First-principles data

When Cr3Si-type Nb3Pt is calculated with HISS, the density of states within about 0.2 eV of the Fermi energy is 0.931 states/eV per atom.